## Bi3Pd4 (space group I4/mmm, No. 139)
r²SCAN results
remark: without LO-TO splitting
highest zone-center phonon frequency: 131 cm-1

## ZrGeO4 (space group I41/amd, No. 141)
DD-RSH-CAM results
calculated band gap: 7.73 eV

## AuSr8P5 (space group I-4, No. 82), neutral vacancy on the P sublattice (VP) (site 1 of 2), 28-atom supercell, elemental reference states
r²SCAN results
formation energy: 3.47 eV

## TiAs (space group P213), (001) surface, 5.0 Å film
r2SCAN+SOC results
remark: doubtful: it includes the strain energy of another functional's geometry
surface energy: 0.31 J/m2

## ordered SnS1.5Se0.25Te0.25 (space group P3m1, No. 156), Sb dopant on a Sn site (SbSn) (site 4 of 4), 1 in every 16 substituted
rVV10 results
density of states within about 0.4 eV of the Fermi level: 0.223 states/eV per atom

## W2TaTi2N5 (space group P3m1, No. 156), neutral W antisite on the Ti site (WTi) (site 2 of 2), 40-site supercell
r²SCAN results
mean outward shift of the defect site's first shell of neighbours: -0.004 Å
largest shift of a host atom: 0.035 Å

## Zr6CoSi2 (space group P31m)
HSE results
density of states within about 0.4 eV of the Fermi level: 0.824 states/eV per atom

## ZrV2MnO6 (space group R3, No. 146), neutral interstitial H atom (H(i)), 40-atom supercell, elemental reference states
HSE results
remark: doubtful: it includes the strain energy of another functional's geometry
formation energy: 1.37 eV

## AlPt2 (space group Pnma, No. 62)
TM results
density of states within about 0.4 eV of the Fermi level: 0.368 states/eV per atom

## La2LuScO6 (space group P3m1), (11-20) surface, 5.6 Å film
GGA-PBEsol results
ionization energy: 4.00 eV

## Ni2Fe (space group P-62m, No. 189), (10-10) surface plane, 17.6 Å thick film
r²SCAN results
net magnetic moment: 1.40 μB/atom

## HfGeO4 (space group Cmmm)
MACE-MPA-0 (machine-learned potential) results
formation energy: -2.68 eV/atom